Simulation summary

We ran DFT-r2SCAN on TiPd<sub>4</sub>Zn<sub>2</sub>Ga in P4/mmm and found that its reflectance at a wavelength of 450 nm is 49 %, its reflectance at a wavelength of 550 nm is 55 %, its reflectance at a wavelength of 633 nm is 53 % and its reflectance at a wavelength of 650 nm is 52 %. When Ti2VPt in P42/mmc is calculated with DFT-r2SCAN, the reflectance at a wavelength of 450 nm is 57 %, the reflectance at a wavelength of 550 nm is 64 %, the reflectance at a wavelength of 633 nm is 68 % and the reflectance at a wavelength of 650 nm is 69 %. When La<sub>2</sub>CoAu in R-3m is calculated with DFT-r2SCAN, the reflectance at a wavelength of 450 nm is 62 %, the reflectance at a wavelength of 550 nm is 65 %, the reflectance at a wavelength of 633 nm is 62 % and the reflectance at a wavelength of 650 nm is 63 %. When Sc<sub>5</sub>Ru<sub>6</sub>Sn in Cmmm is calculated with DFT-r2SCAN, the reflectance at a wavelength of 450 nm is 43 %, the reflectance at a wavelength of 550 nm is 41 %, the reflectance at a wavelength of 633 nm is 36 % and the reflectance at a wavelength of 650 nm is 35 %. We ran DFT-r2SCAN on SrAl<sub>3</sub> in Pmmn and found that its reflectance at a wavelength of 450 nm is 65 %, its reflectance at a wavelength of 550 nm is 62 %, its reflectance at a wavelength of 633 nm is 61 % and its reflectance at a wavelength of 650 nm is 61 %. When Ti<sub>6</sub>AlC<sub>4</sub> in Cmcm is calculated with DFT-r2SCAN, the reflectance at a wavelength of 450 nm is 47 %, the reflectance at a wavelength of 550 nm is 47 %, the reflectance at a wavelength of 633 nm is 48 % and the reflectance at a wavelength of 650 nm is 49 %. When La<sub>3</sub>GaSn<sub>6</sub> in Cmmm is calculated with DFT-r2SCAN, the reflectance at a wavelength of 450 nm is 55 %, the reflectance at a wavelength of 550 nm is 56 %, the reflectance at a wavelength of 633 nm is 60 % and the reflectance at a wavelength of 650 nm is 60 %. When HfZr<sub>2</sub>IrCu<sub>2</sub>Al<sub>3</sub> in Amm2 is calculated with DFT-r2SCAN, the reflectance at a wavelength of 450 nm is 46 %, the reflectance at a wavelength of 550 nm is 50 %, the reflectance at a wavelength of 633 nm is 53 % and the reflectance at a wavelength of 650 nm is 53 %.